Relaxed structures from a DFT study of the asymmetric 61.9° grain boundary (1 -5 5)/(-7 -1 1) (Σ17) in A15 Mo3Si

They can include metastable forms and reference structures, such as a clean host or a free molecule. Learned potentials proposed many of the starting structures, and made any amorphous part.

A form of the boundary (288 Mo and 96 Si atoms), relaxed in r2SCAN:
384
Lattice="6.9069 0 0.003 3.4535 24.6626 0.0126 -0.8116 9.79 33.2413" pbc="T T T"
Mo 7.768 7.358 0.147
Mo 3.453 1.201 0.192
Mo 4.32 19.729 0.153
Si 8.636 14.756 0.358
Mo 3.452 3.61 0.539
Mo 6.031 9.782 0.488
Mo 9.502 22.138 0.481
Si 5.195 17.187 0.696
Mo 3.449 6.028 0.854
Mo 7.766 12.215 0.851
Mo 4.319 24.546 0.866
Si 8.636 19.601 1.019
Mo 3.445 8.457 1.165
Mo 6.041 14.638 1.217
Mo 6.038 2.278 1.25
Si 5.183 22.023 1.336
Mo 3.446 10.885 1.516
Mo 0.877 4.685 1.56
Mo 7.77 17.061 1.568
Si 8.632 24.426 1.726
Mo 6.04 7.11 1.85
Mo 3.453 13.308 1.878
Mo 6.042 19.479 1.881
Si 1.738 2.161 2.118
Mo 7.749 9.551 2.181
Mo 3.466 15.729 2.231
Mo 7.783 21.902 2.209
Si 5.189 4.565 2.416
Mo 6.026 11.977 2.554
Mo 3.473 18.138 2.557
Mo 6.039 24.305 2.602
Si 1.718 6.999 2.694
Mo 7.776 14.412 2.899
Mo 3.466 20.559 2.87
Mo 4.318 2.036 2.988
Si 5.164 9.44 3.021
Mo 3.453 22.976 3.243
Mo 2.612 4.442 3.281
Mo 6.031 16.814 3.275
Si 1.714 11.867 3.376
Mo 4.312 6.893 3.547
Mo 7.803 19.212 3.581
Mo 3.448 25.379 3.665
Mo 2.569 9.318 3.85
Si 5.177 14.282 3.782
Mo 6.045 21.652 3.892
Mo 6.939 3.118 4
Mo 6.936 5.522 4.241
Mo 4.254 11.748 4.247
Si 8.649 16.703 4.151
Mo 7.76 24.095 4.32
Mo 6.879 7.976 4.54
Si 5.198 19.08 4.458
Mo 2.638 14.174 4.583
Si 8.623 21.506 4.74
Mo 2.561 1.802 4.757
Mo 6.861 10.409 4.877
Mo 4.403 4.212 4.981
Mo 4.309 16.576 5.074
Mo 2.553 6.637 5.213
Mo 6.913 12.841 5.233
Si 5.114 23.964 5.222
Mo 2.729 18.974 5.256
Mo 4.289 9.128 5.55
Mo 6.868 15.264 5.616
Mo 4.278 21.339 5.557
Si 5.175 1.698 5.686
Si 1.866 4.087 5.926
Si 5.29 6.572 6.039
Mo 2.411 11.533 5.956
Mo 6.861 17.647 6.037
Mo 9.511 23.726 6.037
Mo 6.881 20.07 6.223
Si 1.597 8.938 6.304
Mo 4.397 13.883 6.373
Mo 6.888 22.549 6.554
Mo 4.278 26.242 6.586
Si 5.214 11.455 6.67
Mo 6.269 4.067 6.803
Mo 2.502 16.364 6.787
Si 1.707 14.042 6.939
Mo 0.81 6.347 7.017
Mo 6.82 24.948 7.153
Mo 2.533 21.072 7.298
Mo 3.83 5.076 7.529
Si 8.682 18.68 7.489
Mo 3.496 7.601 7.594
Mo 5.823 8.978 7.572
Mo 4.433 18.738 7.559
Si 3.219 10.114 7.934
Mo 7.486 10.914 7.931
Si 5.29 21.119 7.892
Mo 4.351 23.429 7.853
Mo 5.418 16.228 7.961
Mo 6.419 13.539 8.124
Mo 9.277 25.175 8.318
Mo 2.369 12.508 8.588
Mo 7.495 26.969 8.578
Mo 2.059 3.807 8.812
Mo 1.317 8.358 8.792
Mo 8.329 22.732 8.787
Si 6.611 2.859 8.938
Mo 3.792 14.516 8.891
Mo 4.879 11.584 9.215
Si 3.008 17.045 9.193
Mo 7.168 17.738 9.21
Mo 4.946 25.693 9.432
Mo 0.382 5.451 9.475
Si 2.957 6.308 9.644
Mo 5.626 7.127 9.693
Mo 8.063 15.15 9.664
Mo 9 19.546 9.739
Si 6.531 20.311 9.941
Mo 3.923 21.193 9.931
Mo 4.767 4.424 10.114
Mo 3.953 8.854 10.089
Si 6.498 9.741 10.185
Mo 5.733 22.902 10.224
Mo 4.79 18.434 10.42
Si 3.194 23.777 10.405
Mo 2.2 10.54 10.455
Mo 7.404 24.633 10.538
Mo 7.381 12.278 10.669
Si 3.047 13.099 10.972
Mo 5.622 13.951 10.993
Mo 9.117 26.28 10.999
Mo 1.301 7.795 11.122
Si 6.519 27.184 11.071
Mo 8.262 21.845 11.223
Mo 3.896 15.642 11.338
Si 6.472 16.499 11.427
Mo 3.918 27.972 11.383
Mo 2.18 4.999 11.732
Mo 4.805 11.199 11.692
Mo 2.162 17.345 11.67
Si 6.473 5.851 11.917
Mo 4.835 25.229 11.905
Mo 3.908 6.709 12.082
Mo 7.354 19.014 12.056
Mo 1.291 14.601 12.225
Si 3.081 19.872 12.165
Mo 5.647 20.741 12.349
Mo 5.649 8.396 12.418
Mo 4.777 3.935 12.61
Si 3.07 9.254 12.62
Mo 3.932 22.44 12.641
Mo 7.362 10.093 12.774
Si 6.529 23.284 12.776
Mo 4.767 17.958 12.937
Mo 9.109 24.131 12.96
Mo 2.183 11.783 13.1
Si 6.515 12.658 13.222
Mo 7.377 25.818 13.318
Mo 3.912 13.495 13.421
Mo 1.32 7.312 13.468
Si 3.069 26.657 13.526
Mo 8.245 21.345 13.647
Mo 5.637 15.182 13.72
Mo 5.654 27.494 13.708
Si 3.042 16.021 13.88
Mo 7.359 16.864 14.05
Mo 0.47 4.534 14.079
Mo 4.789 10.72 14.112
Si 3.068 5.374 14.255
Mo 4.794 24.718 14.329
Mo 5.64 6.227 14.444
Mo 2.188 18.554 14.382
Si 6.501 19.399 14.563
Mo 1.315 14.11 14.725
Mo 3.914 20.25 14.713
Mo 3.917 7.93 14.806
Si 6.497 8.778 14.985
Mo 5.65 21.941 15.035
Mo 8.237 28.108 15.03
Mo 2.184 9.627 15.149
Si 3.056 22.784 15.203
Mo 4.778 17.473 15.402
Mo 7.381 23.628 15.365
Mo 7.36 11.321 15.473
Si 3.042 12.17 15.639
Mo 9.105 25.323 15.705
Mo 1.33 6.838 15.823
Mo 5.64 13.012 15.796
Si 6.513 26.165 15.883
Mo 3.915 14.702 16.133
Mo 8.233 20.852 16.086
Mo 3.925 27.02 16.069
Si 6.505 15.548 16.291
Mo 5.647 28.717 16.431
Mo 4.768 10.24 16.51
Mo 2.192 16.39 16.451
Si -0.399 4.902 16.619
Mo 4.796 24.228 16.727
Mo 3.916 5.751 16.806
Mo 7.371 18.077 16.787
Si 3.058 18.92 16.946
Mo 5.648 19.766 17.104
Mo 5.639 7.448 17.169
Mo 1.33 13.615 17.151
Si 3.051 8.303 17.354
Mo 3.923 21.456 17.441
Mo 8.234 27.63 17.414
Mo 0.458 9.145 17.533
Si 6.521 22.298 17.598
Mo 4.785 16.995 17.835
Mo 2.203 23.147 17.764
Mo 2.182 10.839 17.872
Si 6.507 11.683 18.034
Mo 7.379 24.84 18.088
Mo 1.326 6.36 18.207
Mo 3.913 12.526 18.202
Si 3.067 25.689 18.252
Mo 5.647 26.538 18.431
Mo 5.649 14.217 18.524
Mo 8.248 20.358 18.512
Si 3.063 15.069 18.674
Mo 3.923 28.24 18.793
Mo 4.769 9.749 18.909
Mo 7.375 15.914 18.855
Si 6.495 29.093 18.983
Mo 4.774 23.748 19.125
Mo 2.205 17.604 19.188
Mo 9.093 29.933 19.158
Si 6.521 18.446 19.357
Mo 3.909 6.973 19.529
Mo 3.927 19.285 19.517
Mo 1.318 13.122 19.59
Si 6.494 7.81 19.711
Mo 5.652 20.973 19.816
Mo 8.243 27.156 19.769
Mo 2.186 8.649 19.919
Si 3.048 21.81 20.016
Mo 7.38 22.685 20.137
Mo 0.454 10.337 20.277
Mo 4.796 16.509 20.3
Si 3.034 11.184 20.461
Mo 2.201 24.374 20.463
Mo 5.632 12.028 20.596
Si 6.493 25.214 20.617
Mo 4.786 30.533 20.628
Mo 3.914 26.071 20.819
Mo 3.916 13.726 20.888
Mo 8.272 19.866 21.012
Si 6.482 14.595 21.072
Mo 2.21 15.454 21.182
Mo 5.656 27.759 21.155
Mo 4.728 9.239 21.332
Si 3.09 28.616 21.32
Mo 4.758 23.268 21.545
Mo 7.383 29.469 21.505
Mo 7.401 17.122 21.567
Si 3.091 17.968 21.811
Mo 5.645 6.496 21.854
Mo 5.668 18.826 21.9
Mo 1.302 12.622 22.014
Mo 8.263 26.673 22.115
Si 3.044 7.283 22.166
Mo 0.446 8.188 22.238
Mo 3.941 20.516 22.244
Si 6.516 21.369 22.265
Mo 2.182 22.189 22.568
Mo 2.16 9.835 22.699
Si 6.37 10.69 22.832
Mo 4.773 16.033 22.818
Mo 7.363 23.928 22.782
Mo 3.83 11.565 23.013
Si 3.065 24.727 23.053
Mo 5.61 25.614 23.148
Mo 4.796 30.043 23.124
Mo 5.64 13.275 23.306
Si 3.032 14.157 23.296
Mo 0.563 14.922 23.498
Mo 3.937 27.34 23.544
Mo 1.501 19.318 23.573
Si 6.606 28.159 23.593
Mo 4.618 8.775 23.805
Mo 9.181 29.016 23.763
Mo 2.395 16.729 24.027
Si 6.555 17.423 24.044
Mo 4.684 22.883 24.023
Mo 5.771 19.952 24.346
Si 2.952 31.608 24.3
Mo 8.246 26.109 24.445
Mo 7.504 30.66 24.425
Mo 1.234 11.735 24.451
Mo 7.194 21.959 24.649
Mo 2.068 7.499 24.659
Mo 0.287 9.292 24.919
Mo 3.144 20.928 25.113
Si 4.274 13.348 25.346
Mo 4.145 18.24 25.276
Mo 2.077 23.554 25.306
Si 6.345 24.354 25.304
Mo 5.212 11.039 25.384
Mo 6.067 26.867 25.643
Mo 5.13 15.73 25.678
Si 0.882 15.787 25.748
Mo 3.74 25.49 25.666
Mo 5.733 29.392 25.709
Mo 7.03 13.395 25.939
Mo 2.743 9.52 26.084
Mo 8.753 28.121 26.221
Si 7.856 20.425 26.299
Mo 3.294 30.401 26.435
Mo 7.062 18.104 26.451
Si 4.35 23.013 26.567
Mo 5.285 8.226 26.651
Mo 2.675 11.919 26.683
Mo 5.166 20.584 26.864
Si 7.966 25.529 26.933
Mo 2.682 14.397 27.014
Mo 0.053 10.741 27.201
Mo 2.702 16.821 27.2
Si 4.273 27.896 27.198
Mo 7.152 22.935 27.281
Si 7.697 30.381 27.311
Mo 2.695 19.204 27.622
Si 4.388 32.769 27.552
Mo 5.285 13.129 27.681
Mo 5.274 25.34 27.687
Si 4.449 10.503 28.015
Mo 6.834 15.494 27.981
Mo 2.65 21.627 28.004
Mo 7.01 27.83 28.025
Mo 5.255 17.892 28.163
Mo 5.16 30.256 28.256
Mo 2.702 24.059 28.36
Si 0.941 12.962 28.497
Mo 7.002 32.665 28.48
Mo 6.925 20.294 28.654
Mo 2.684 26.492 28.697
Si 4.365 15.388 28.78
Mo 1.803 10.373 28.917
Mo 5.309 22.719 28.99
Mo 2.627 28.945 28.996
Si 0.914 17.765 29.086
Mo 2.624 31.35 29.238
Mo 3.518 12.816 29.346
Mo 6.994 25.15 29.387
Si 4.387 20.185 29.455
Mo 6.115 9.089 29.572
Mo 1.761 15.255 29.656
Mo 5.251 27.575 29.69
Si 7.849 22.601 29.862
Mo 6.11 11.491 29.995
Mo 3.532 17.654 29.962
Mo 6.951 30.025 29.956
Si 4.399 25.027 30.216
Mo 5.245 32.431 30.249
Mo 1.787 20.056 30.339
Mo 6.098 13.909 30.367
Si 7.845 27.468 30.543
Mo 3.524 10.163 30.635
Mo 6.09 16.33 30.68
Mo 3.538 22.49 30.684
Si 4.374 29.903 30.821
Mo 1.78 12.566 31.028
Mo 6.097 18.739 31.006
Mo 1.815 24.917 31.057
Si 7.825 32.307 31.12
Mo 3.521 14.988 31.356
Mo 6.11 21.16 31.359
Mo 3.523 27.358 31.387
Si 0.931 10.042 31.511
Mo 1.794 17.407 31.669
Mo 6.117 23.583 31.721
Mo 8.686 29.782 31.677
Si 4.381 12.445 31.901
Mo 3.522 19.83 32.02
Mo 3.525 32.19 31.987
Mo 6.118 26.011 32.072
Si 0.928 14.866 32.218
Mo 5.244 9.922 32.371
Mo 1.798 22.253 32.387
Mo 6.114 28.44 32.383
Si 4.368 17.281 32.541
Mo 3.532 24.685 32.749
Mo 6.111 30.857 32.698
Mo 0.061 12.33 32.757
Si 0.927 19.711 32.879
Mo 6.11 33.267 33.046
Mo 5.243 14.739 33.084
Mo 1.795 27.109 33.09
Si 4.369 22.121 33.241
